Simulation summary

## zinc-blende SiGe, neutral Si-on-Ge antisite defect (Si$_\text{Ge}$), 54-atom supercell
GFN1-xTB (tight binding) results
theoretical largest energy gap near the Fermi level: 0.336 eV
theoretical highest occupied to lowest unoccupied eigenvalue gap: 0.336 eV
observed: Si0.5Ge0.5 (alloy, amorphous): optical gap = 1.43 eV (film, hydrogenated a-Si,Ge:H, about 50 at.% Ge, magnetron sputtered, Tauc plot)

## palmierite-type Sr$_{3}$P$_{2}$O$_{8}$, neutral Sr-site vacancy (V$_\text{Sr}$) (6-fold site), 52-atom supercell
hybrid DFT (HSE06) results
theoretical largest energy gap near the Fermi level: 6.694 eV
net spin magnetic moment per cell: 2 Bohr magnetons
largest atomic spin magnetic moment: 0.115 Bohr magnetons

## Hf2ZrSe6 [P-3m1], S substituting for Se (site 2 of 3), 1 in 24
HSE06@PBE results
theoretical largest energy gap near the Fermi level: 0.945 eV
theoretical highest occupied to lowest unoccupied eigenvalue gap: 0.945 eV

## CsHgF$_{3}$ [P4/mmm], with +2% equibiaxial strain applied parallel to (001)
HSE06@PBE results
theoretical largest energy gap near the Fermi level: 2.473 eV
theoretical highest occupied to lowest unoccupied eigenvalue gap: 2.473 eV